Computed values

formula, space group, system, functional, remark, result
Co5Pd, #164, -, SevenNet-l3i5 (machine-learned potential), -, cell volume per atom 11.8 Å3/atom
MgAs2P2, #14, -, WC, -, strong-absorption onset (α = 10 μm⁻¹) 1.694 eV; optical reflectance for 589 nm light 38.84 %; refractive index at a wavelength of 589 nm 4.132; extinction coefficient at 589 nm 0.828; refractive index at a wavelength of 193 nm 1.464; extinction coefficient at 193 nm 2.646
AgHg3BiO6, R-3c, -, DFT-r2SCAN, doubtful: the cell is unstable against strain in DFT, C44 19.94 GPa; Poisson's ratio (Hill) 0.335; longitudinal wave speed cL in a polycrystal 2.948 km s⁻¹; isotropic aggregate VS 1.467 km s⁻¹; elastic Debye temperature θD 193.9 K
Zr4AsN2S, #187, "neutral S self-interstitial (S_i), supercell of 32 atoms", HISS, -, electronic DOS in a window of about ±0.4 eV centered on the Fermi energy 0.325 states/eV per atom